Compound; Symmetry; Functional; Incompressibility [GPa]
Pb5SeTe4; C2/m; GFN1-xTB (tight binding); 95
rhombohedral YVN2; R-3m, #166; HSE; 217